DFT results

Q: What does DFT-r2SCAN give for the He–vacancy complex in W (space group Im-3m) (nearest neighbors of He: 14 W)?
A: The nearest He–W separation is 2.75 Å and the d(He–V_W) with the vacancy at the nearest ideal W site is 0.00 Å.